Simulation summary

1. Co₂FeScC [No. 123]: DFT-HSE06 computed band gap 0.0 eV
2. MnSrGe [No. 129], +2% [001] uniaxial strain, lateral dimensions fixed: WC net spin moment 0.7 μB per atom
3. SnZnMgO₄ [No. 74]: DFT-PBEsol (remark: without LO-TO splitting) highest optical phonon frequency at Γ 628 cm⁻¹
4. MgZn4Se2Te3 [R3m], +1% uniaxial strain along [1-100]: SevenNet-l3i5 (machine-learned potential) frequency of the lowest Γ-point optical mode (negative values denote imaginary frequencies) 29.15 cm⁻¹
5. MgAuCuSn [F-43m]: HSE03 cell volume per atom 18 A^3/atom
6. K₂RbCsOI₂ [No. 107]: PET-MAD-S 1.6 (machine-learned potential) modulus of rigidity (Hill average) 7.86 GPa, polycrystalline Young's modulus (Hill) 19.53 GPa, c11 27.13 GPa, c12 9.90 GPa, c13 4.71 GPa, c33 22.27 GPa
7. SnTaTiSe₆ [No. 156]: HSE03 computed band gap 0.0 eV
8. InAuO₂ [No. 166]: DFT-PBEsol B0 135 GPa